Computed values

## aluminium arsenide, Fe dopant on an Al site (FeAl), ground-state configuration in each charge state
DD-r2SCAN results
remark: not checked against measurements
(0/−) CTL above the VBM: 1.11 eV
pressure dependence of the (0/-1) level above EV, d(ET − EV)/dP: 13 meV/GPa
d(EC − ET)/dp, 0/-1 level: -31 meV/GPa

## Zn_Sn paired with an adjacent V_S in unsupported monolayer 1T-SnS2
dielectric-dependent range-separated hybrid r2SCAN results
remark: such values missed their lab check
(0/−) CTL above the VBM: 3.10 eV
(0/−) CTL below the CBM: 0.48 eV
defect level ε(0/-1) with respect to the vacuum level: -4.92 eV

## elemental silicon, C-C pair (CSi–CSi), μ_tot(q = -1) = 1 μB, μ_tot(q = -2) = 0 μB
HSE06 hybrid DFT results
remark: the pair isn't bound at some charges
(−/2−) CTL above the VBM: 0.95 eV
(−/2−) CTL below the CBM: 0.19 eV

## luzonite-type Ga0.75Al0.25As, Nb dopant on an Al site (NbAl), ordered alloy
DD-RSH-CAM results
remark: less sure for a partly filled d or f shell; a charge may not be stable
(2+/+) CTL above the VBM: 0.00 eV
(2+/+) CTL below the CBM: 1.89 eV

## monoclinic diarsenic triselenide, interstitial Au (Au_i)
DD-RSH-CAM results
remark: a lower state may be missing; spin-orbit coupling matters here, and is left out; less sure for a partly filled d or f shell; a charge may not be stable; this method missed its lab check
(3+/2+) CTL above the VBM: 0.01 eV
(3+/2+) CTL below the CBM: 2.15 eV
(2+/+) CTL above the VBM: 0.02 eV
(2+/+) CTL below the CBM: 2.13 eV

## hexagonal lanthanum sesquioxide, interstitial Pd (Pd_i)
G0W0 from r2SCAN + r2SCAN relaxation energies results
remark: a lower state may be missing; less sure for a partly filled d or f shell; r2SCAN misplaces the host's 4f levels; the host's gap may be too narrow; not converged with the cell's size; not checked against measurements
(0/2−) CTL above the VBM: 4.27 eV

## interstitial oxygen in amorphous InGaZnO4, at a site where it rests at charge 0 as a peroxide ion, with O bonded to Ga at 1.87 Å, Zn at 2.24 Å, and O bonded to Zn at 2.02 Å, Zn at 2.17 Å, In at 2.31 Å
r2SCAN meta-GGA results
remark: a learned potential made the glass; not checked against measurements, and a related check on crystals missed; one site in one model; includes a lasting rearrangement of the glass
(0/2−) CTL above the VBM: 0.68 eV

## theta-aluminum(III) oxide, Si-Hf pair (SiAl–HfAl), ground-state configuration in each charge state
r2SCAN meta-GGA results
remark: not checked against measurements
(0/−) CTL above the VBM: 5.18 eV
pressure dependence of the (0/-1) level above EV, d(ET − EV)/dP: 5 meV/GPa
d(EC − ET)/dp, 0/-1 level: 40 meV/GPa

## monoclinic zirconium(IV) oxide, Cu dopant on a Zr site (CuZr), μ_tot(q = -2) = 1 μB, μ_tot(q = -3) = 0 μB
HSE06 hybrid DFT results
(2−/3−) CTL above the VBM: 4.14 eV
(2−/3−) CTL below the CBM: 1.15 eV

## cubic ordered Mg0.25Zn0.75Se (P-43m), Al dopant on a Zn site (AlZn), ordered alloy
DD-RSH-CAM + a hydrogenic model with r2SCAN's band mass results
remark: this method missed its lab check
(+/0) CTL above the VBM: 3.34 eV
(+/0) CTL below the CBM: 0.03 eV

## Ni adatom on free-standing monolayer GeSe (puckered)
r2SCAN+rVV10 + SOC results
remark: the same atoms are lower as another defect; such values missed their lab check
(+/0) CTL above the VBM: 0.06 eV
(+/0) CTL below the CBM: 1.51 eV
defect level ε(+1/0) with respect to the vacuum level: -4.91 eV
(0/−) CTL above the VBM: 1.05 eV
(0/−) CTL below the CBM: 0.52 eV
defect level ε(0/-1) with respect to the vacuum level: -3.92 eV

## orthorhombic tritantalum pentanitride (Cmcm), Er dopant on a Ta site (ErTa), Wyckoff 4c, CN = 6 (N), d_avg = 2.08 Å
r2SCAN with HSE06 band edges results
remark: a charge may not be stable; 4f levels left out
(3+/2+) CTL above the VBM: 0.44 eV
(3+/2+) CTL below the CBM: 1.83 eV
(2+/2−) CTL above the VBM: 0.83 eV
(2+/2−) CTL below the CBM: 1.44 eV

## an adatom of Ni on free-standing monolayer PdS2 (pentagonal)
HSE06 hybrid DFT results
remark: such values missed their lab check
(+/0) CTL above the VBM: 0.00 eV
(+/0) CTL below the CBM: 2.19 eV
defect level ε(+1/0) with respect to the vacuum level: -6.21 eV
(0/−) CTL above the VBM: 1.90 eV
(0/−) CTL below the CBM: 0.29 eV
defect level ε(0/-1) with respect to the vacuum level: -4.31 eV

## an extra Mo atom in amorphous MgAl2O4, mean over cells' lowest sites
PBEsol on r2SCAN geometries results
remark: not checked against measurements; a learned potential made the glass
(4+/3+) CTL above the VBM: 1.58 eV
(3+/2+) CTL above the VBM: 2.33 eV

## niobium interstitial embedded in the layer of an unsupported 2H-WSe2 monolayer
HSE06 hybrid DFT results
remark: the same atoms are lower as another defect; such values missed their lab check
(+/0) CTL above the VBM: 1.07 eV
(+/0) CTL below the CBM: 1.01 eV
defect level ε(+1/0) with respect to the vacuum level: -4.41 eV
(0/−) CTL above the VBM: 1.58 eV
(0/−) CTL below the CBM: 0.49 eV
defect level ε(0/-1) with respect to the vacuum level: -3.89 eV

## 4H-carborundum, Ti-O pair (TiSi–OC), ground-state configuration in each charge state
r2SCAN meta-GGA results
remark: the spin is unsure; not checked against measurements
(+/0) CTL above the VBM: 1.65 eV
pressure dependence of the (+1/0) level above EV, d(ET − EV)/dP: 14 meV/GPa
d(EC − ET)/dp, +1/0 level: -12 meV/GPa